compound	symmetry	case	functional	nearest-neighbor Ag-P distance (charge state +1) [Å]	nearest-neighbor Ag-P distance (charge state -1) [Å]
Ga$_{3}$AlP$_{4}$	No. 215	point defect $\mathrm{Ag_{i}}$, alloy with ordered site occupancies	DD-RSH-CAM	2.47	2.32